## wurtzite gallium nitride, fluorine-on-nitrogen substitution adjacent to a fluorine-on-nitrogen substitution, charge +1, spin 1/2, about C1 symmetry, nucleus: Ga with 3 N at 1.95 to 1.99 Å, with the most spin
PBEsol on HSE06 geometries results
remark: this charge is never the stable one
CQ(⁶⁹Ga): 24.8 MHz
spin density integrated over the atom's Voronoi cell: 0.193 electrons